First-principles data

- W2CaSrO8 (space group #82): r²SCAN+rVV10 (remark: doubtful) hole mass (harmonic mean over directions) 2.264 m_e
- Bi2Mg2S4IBr (space group #8): r2SCAN (remark: doubtful) hole mass (harmonic mean over directions) 0.985 m_e
- In7NP6 (space group #119): r²SCAN+rVV10 hole mass (harmonic mean over directions) 0.149 m_e
- Al2YSc2N5 (space group #166): r2SCAN hole mass (harmonic mean over directions) 0.456 m_e
- InAlSc2YN5 (space group #8): LDA hole mass (harmonic mean over directions) 0.635 m_e
- Cd3ZnTe4 (space group #156): r2SCAN hole mass (harmonic mean over directions) 0.253 m_e
- FeCsF6 (space group #166): PBEsol+U hole mass (harmonic mean over directions) 5.194 m_e, largest spin moment on one atom 2.905 μB
- RbNaAg4Au2S4 (space group C2/m): AM05 hole mass (harmonic mean over directions) 0.596 m_e
- ZrLiRbF6 (space group #149): LDA (remark: doubtful) hole mass (harmonic mean over directions) 4.891 m_e
- PdCs2Cl4 (space group #123): LAK (remark: doubtful) hole mass (harmonic mean over directions) 4.330 m_e
- Na2La2Se3S (space group Cm): r2SCAN (remark: doubtful) hole mass (harmonic mean over directions) 1.426 m_e
- GaAlN2 (space group P3m1), at 12 GPa: PBEsol hole mass (harmonic mean over directions) 0.718 m_e
- Sn2HfSe6 (space group #12): SCAN+rVV10 hole mass (harmonic mean over directions) 0.437 m_e
- Zn2Sc3InO8 (space group R-3m): r2SCAN (remark: doubtful) hole mass (harmonic mean over directions) 1.630 m_e
- SrBaH3Cl (space group #12): r2SCAN hole mass (harmonic mean over directions) 0.400 m_e
- Ag2MgGeSSe3 (space group #8): HLE17 (remark: doubtful) hole mass (harmonic mean over directions) 0.524 m_e